Formula, Symmetry, Functional, Remark, Enthalpy of mixing ΔH_mix from the I4/mmm end members Mo3Si4 and Ta3Si4 [meV atom⁻¹]
TaMo2Si4, "Amm2, No. 38", rMS-RPBEl, doubtful: it includes the strain energy of another functional's geometry, -0.556